Q: What does r2SCAN+rVV10 give for the (10-10) surface of Ni<sub>3</sub>Pt in R-3m (d<sub>slab</sub> = 5.3 Å) (remark: doubtful: it includes the strain energy of another functional's geometry)?
A: The surface energy is 2.42 J/m².

Task: estimate the EAM (force field) result for the (100) surface of ordered W<sub>0.5</sub>Mo<sub>0.5</sub> in P4/nmm (d<sub>slab</sub> = 8.9 Å).
Answer: surface energy 2.37 J/m²

Task: estimate the PBEsol result for the (11-20) surface of Ga<sub>4</sub>Ni<sub>3</sub>Sr<sub>3</sub> in R3m (d<sub>slab</sub> = 15.4 Å).
Answer: surface energy 1.10 J/m²

Q: What does r²SCAN give for the (11-20) surface of Ca2NiCu in R3m (8.1 Å film)?
A: The surface energy is 0.90 J/m².

Task: estimate the HSEsol result for the (10-10) surface of Ga<sub>3</sub>Ge<sub>2</sub>NiSc<sub>3</sub> in P-62m (d<sub>slab</sub> = 17.2 Å) (remark: doubtful: it includes the strain energy of another functional's geometry).
Answer: surface energy 1.14 J/m²

Task: estimate the HSE06 result for the (001) surface of CuSc<sub>2</sub>Se in Cmcm (d<sub>slab</sub> = 11.6 Å) (remark: doubtful: it includes the strain energy of another functional's geometry).
Answer: surface energy 1.15 J/m²

Task: estimate the r2SCAN+SOC result for the (100) surface of InLa<sub>2</sub>Pd<sub>2</sub> in P4/mbm (d<sub>slab</sub> = 7.8 Å) (remark: doubtful: it includes the strain energy of another functional's geometry).
Answer: surface energy 1.21 J/m²

Q: What does rev-vdW-DF2 give for the (010) surface of La<sub>2</sub>STe<sub>2</sub> in Cmc2<sub>1</sub> (d<sub>slab</sub> = 8.8 Å) (remark: doubtful: it includes the strain energy of another functional's geometry)?
A: The surface energy is 0.84 J/m².

Task: estimate the MACE-MPA-0 (machine-learned potential) result for the (10-10) surface of Ca3PdGa3Ge2 in P-62m (6.0 Å film).
Answer: surface energy 0.82 J/m²

Task: estimate the r²SCAN result for the (10-10) surface of Rb2LiTiCl6 in P-3m1 (18.1 Å film).
Answer: surface energy 0.12 J/m²

Q: What does PET-OMat-S (machine-learned potential) give for the (100) surface of AlNi<sub>3</sub> in Pmmn (d<sub>slab</sub> = 8.1 Å)?
A: The surface energy is 1.86 J/m².

Task: estimate the HSE06 result for the (100) surface of Ag<sub>2</sub>GaSr<sub>2</sub> in C2/c (d<sub>slab</sub> = 10.0 Å) (remark: doubtful: it includes the strain energy of another functional's geometry).
Answer: surface energy 0.53 J/m²

Task: estimate the PET-OMat-S (machine-learned potential) result for the (10-10) surface of BP<sub>2</sub>Ti<sub>6</sub> in P-62m (d<sub>slab</sub> = 11.3 Å).
Answer: surface energy 1.98 J/m²

Task: estimate the HISS result for the (100) surface of AgMo<sub>5</sub> in C2/m (d<sub>slab</sub> = 7.7 Å) (remark: doubtful: it includes the strain energy of another functional's geometry).
Answer: surface energy 2.92 J/m²

Q: What does r²SCAN give for the (100) surface of MnSb<sub>2</sub>Sr in P4/nmm (d<sub>slab</sub> = 6.5 Å) (remark: not the ground state; doubtful: it includes the strain energy of another functional's geometry)?
A: The surface energy is 0.86 J/m².

Q: What does r2SCAN+D4 give for the (010) surface plane of monoclinic Cd3SSeTe in Cc, #9 (3.8 Å film)?
A: The surface energy is 0.34 J/m².